First-principles data

a-InGaZnO (In:Ga:Zn = 3:2:1), In atom (bonded to 4 O and 1 H; to 6 O without the defect; 1.88 Å from the defect) at an O vacancy holding two H (charge 0; as two H on metals; the missing O was bonded to 3 In and 1 Ga; nearest metals In at 2.1 Å, Ga at 2.2 Å, In at 2.4 Å, In at 2.4 Å and Ga at 3.7 Å) / DFT (r2SCAN) (remark: not checked against measurements; a learned potential made the glass; with the core hole its sign may differ) / In 1s binding energy shift without final-state effects, relative to the In average in the defect-free film -0.11 eV / initial-state In 1s core-level binding energy shift relative to the same atom in the defect-free structure 0.10 eV
O3 adsorbed on Ru(0001) precovered with hexafluoroacetylacetonate at 1.3 per nm², 1.59 nm² cell, hfac: hexafluoroacetylacetonate / r2SCAN+rVV10//rev-vdW-DF2 (remark: the same calculation in rev-vdW-DF2 missed its lab check on clean surfaces; an adsorbed state may be short-lived; only a state on top of the layer, and a chemisorbed one may have been missed; it may split as it lands) / adsorption energy E_ads (negative = bound) -0.27 eV
wurtzite AlN, Ti atom occupying an Al lattice site adjacent to an interstitial H atom, defect charge -1, Cs point symmetry / DFT (r2SCAN) / hydrogen–titanium bond distance in the defect center 1.728 angstrom / total spin magnetic moment 1 μB
the reaction AlH3Cl* → AlH2Cl* + H* on Al/Cu-terminated θ-CuAl2(101) / rev-vdW-DF2 (remark: this method missed its lab check) / activation barrier relative to the adsorbed reactant 0.28 eV
O interstitial near the amorphous HfO2/amorphous InGaZn4O7 interface, host a-HfO2, depth from interface 2: 0.1 Å, bonded neighbors: 1 O at q = +2, 2 Hf and 1 In at q = -2 / TASK (remark: one site in one model; the same calculation in HSE06 missed its lab check) / defect effective U parameter centered on charge state +1 0.69 eV
a free-standing (110) film of 6 cation layers cut from rutile (P42/mnm) TiO2, 2×1 cell, bare, doped with 1 Be for Ti and 1 O vacancy per 38 Å² cell, dopants in the second cation layer / r2SCAN on r2SCAN+rVV10 geometries (remark: the same calculation in r2SCAN+rVV10 missed its lab check) / E_seg(Be) vs. slab center, negative means segregation is favored 0.260 eV per Be
trisilylamine adsorbed on bare bixbyite In2O3(111), intact molecule, surface coverage 0.56 nm^-2 / r2SCAN+rVV10 (remark: at best metastable, as a reacted form is lower in r2SCAN+rVV10) / d_min(N_ads-In_surf) 2.31 angstrom / d_min(Si_ads-O_surf) 1.83 angstrom / largest-magnitude change in Si-N bond length on adsorption (signed) 0.197 angstrom / largest-magnitude change in Si-H bond length on adsorption (signed) 0.059 angstrom
H2O2 on unpassivated GaAs(110), intact molecule, surface coverage 0.74 nm^-2 / r2SCAN+rVV10 (remark: at best metastable, as a reacted form is lower in r2SCAN+rVV10) / d_min(O_ads-Ga_surf) 2.13 angstrom / largest-magnitude change in O-H bond length on adsorption (signed) 0.024 angstrom / largest adsorption-induced change in O-O bond length -0.004 angstrom
3C-SiC (F-43m) with Be on 1.56% of the Si sites (7.6×10²⁰ cm⁻³), periodic array of neutral dopants, at the undoped r2SCAN lattice, site symmetry 3m, no spin-orbit coupling / TASK on r2SCAN geometries (remark: not checked against measurements; another form is close in energy, and other methods may prefer it; its carriers are neither clearly free nor bound) / band velocity relative to the undoped band's, corrected for the dopant array's band folding, valence band, at the level one hole per dopant would reach 0.87 / unfolded VB spectral weight retention at the one-hole-per-dopant level 75 % / beryllium share of the valence band at the level one hole per dopant would reach 3.6 % / original-atom share of the valence band before doping at the one-hole-per-dopant level 0.4 %
diamond cubic Si, substitutional C adjacent to an interstitial Cl atom, total magnetic moment 1 μB for q = 0 and 0 μB for q = -1, metastable configuration at q = 0 / HISS (remark: it has rearranged away from the named sites; such barriers missed their lab check, and real ones can be far lower) / electron capture barrier E_b (classical, CCD, initial charge state q = 0) 0.04 eV / Marcus activation energy for electron capture by the defect in charge state 0 0.03 eV / Marcus barrier for hole capture in charge state -1 1.06 eV
normal spinel Al2MgO4, interstitial Pt atom / hybrid DFT (HSE06) / nearest-neighbor Pt-O distance (charge state +2) 1.89 angstrom / nearest-neighbor Pt-O distance (charge state +1) 1.87 angstrom / nearest-neighbor Pt-O distance (charge state 0) 1.90 angstrom
dissociation of adsorbed CH2CHCHC into adsorbed CHCHCHC and H on Ni/Si-terminated NiSi(010) (b < a < c setting) / optB88-vdW//rev-vdW-DF2 (remark: not checked against measurements; the surface itself rearranges) / reaction energy E_rxn, non-interacting separate adsorbates -0.07 eV
gaseous Rh((CH3)3CNH)Cl2 / PBE0-D3(BJ)//ωB97X-D3(BJ) (remark: a ground state's spin is unsure) / ΔE_ST (singlet minus triplet) -5.6 kJ mol⁻¹
the reaction Al(CH3)3* → Al(CH3)2* + CH3* on Al-terminated Al3Ta(110) precovered with 5.7 I per nm², 1.4 nm² cell / optB88-vdW//rev-vdW-DF2 (remark: the same calculation in rev-vdW-DF2 missed its lab check on clean surfaces' barriers; the layer rearranges into a higher form than its reference, and a lower one may exist; it may split as it lands; only an estimate, as no saddle converged) / activation barrier relative to the adsorbed reactant 0.37 eV
t-ZrO2 (101) slab in vacuum (P42/nmc, 6 cation layers), indexed on a 3.6 × 3.6 × 5.2 Å cell, with 2 H2O taken up on each face, doped with 1 Ti for Zr per 45 Å² cell, dopants in the middle layers / r2SCAN+rVV10 (remark: not checked against measurements) / energy of solution of rutile TiO2 with formation of monoclinic ZrO2 0.320 eV per Ti
amorphous Ga-Zn oxide (Ga:Zn = 1:2), Ga atom (neighbours O at 1.89, 1.91, 1.95, 1.98 and 1.99 Å; nearest metal Zn at 2.76 Å; 4.26 Å from the defect) at an O vacancy holding one H (charge 0; as H on metal; the missing O was bonded to 1 Ga and 3 Zn; nearest metals Ga at 2.0 Å, Zn at 2.0 Å, Zn at 2.3 Å, Zn at 2.4 Å and Ga at 3.6 Å) / LAK on r2SCAN geometries (remark: a learned potential made the glass; this form is never the stable one in HSE06) / s-like net spin within the atom's PAW radius 0.002 electrons / n_p↑ − n_p↓ within the atomic PAW sphere 0.001 electrons / n_d↑ − n_d↓ in the atom's PAW sphere 0.001 electrons